1. ZnHgGeSe<sub>4</sub> (P-42c): r2SCAN+rVV10 net magnetic moment 0.00 μB/atom
2. AgSrBr (P4/nmm): vdW-DF3-opt2 net magnetic moment 0.00 μB/atom
3. Al<sub>3</sub>Zn<sub>2</sub>Sb<sub>3</sub>Se<sub>2</sub> (R3m): HSE06 hybrid DFT net magnetic moment 0.00 μB/atom
4. MgGeO3 (R-3c): HSE06 hybrid DFT net magnetic moment 0.00 μB/atom
5. MgHgIn (P4mm): r2SCAN meta-GGA net magnetic moment 0.00 μB/atom
6. Mo<sub>2</sub>WTe<sub>6</sub> (P-6m2): HSE06+D3 net magnetic moment 0.00 μB/atom
7. Ca3Ga2Ge (Cmcm): r2SCAN+rVV10 net magnetic moment 0.00 μB/atom
8. PdCuCs<sub>3</sub>S<sub>4</sub> (Cmc2<sub>1</sub>): r2SCAN meta-GGA net magnetic moment 0.00 μB/atom